We ran harmonic transition-state theory on RPBE//rev-vdW-DF2 on the surface dissociation step AlCl₃F* + * → AlCl₃* + F* on Al/Ir-terminated IrAl(110) (remark: a lower path, on which other bonds change too, may exist; only an estimate, as no saddle converged) and found that its log10 of the forward rate constant in s⁻¹ at 200 °C is 0.7, its log10 of the forward rate constant in s⁻¹ at 300 °C is 2.8, its log10 of the forward rate constant in s⁻¹ at 400 °C is 4.3 and its common logarithm of the rate constant of the back reaction in s⁻¹ per site, at 300 °C and unit coverages is 3.8. When CH₃ on Al/Ni-terminated NiAl(110) with 12.8 preadsorbed Al atoms/nm² (0.94 nm² cell) is calculated with rev-vdW-DF2 (remark: the surface itself rearranges), the adsorbate net charge from Bader charge analysis is -0.70 e, the adsorbate-induced work function change is 0.16 eV and the wavenumber of the stiffest harmonic adsorbate mode is 3014 1/cm. When the reaction Mo(NH)(CO)* → Mo(NH)* + CO* on Mo/N-terminated β-Mo2N(001) is calculated with harmonic transition-state theory on rev-vdW-DF2 (remark: this method missed its lab check on barriers; the program warned about an electronic state; an earlier saddle may be higher), the common logarithm of the rate constant of the back reaction in s⁻¹ per site, at 300 °C and unit coverages is 10.3. When the reaction O-H* + HfCp2Cl2 → O-Hf(C5H5)Cl2* + CpH (HfCp2Cl2 = dichlorobis(cyclopentadienyl)hafnium) at a full inhibitor layer of acetic acid (bound by AcOH + OH* → C2H3O2* + H2O; 6.7 per nm²), less one molecule per cell, on amorphous HfO₂ film surface with an areal OH density of 6.7/nm² (1.19 nm² cell) is calculated with HSE06-D3(BJ)//r²SCAN+rVV10 (remark: not checked against measurements; a surface atom is drawn up, over an unknown barrier; one patch of a glass that a learned potential made), the reaction energy to the adsorbed products, relative to the separated reactants is -0.86 eV and the reaction energy to the fully separated products, referenced to the separated reactants is -0.42 eV.